{"compound": "tetragonal MnCo5Ga2", "space_group": "I4/mmm", "method": "r2SCAN meta-GGA", "density of states N(E) averaged over approximately EF ± 0.2 eV [states/eV per atom]": 0.324, "spin polarization near the Fermi level [%]": 21.43, "highest spin magnetic moment among all atomic sites [μB]": 3.310}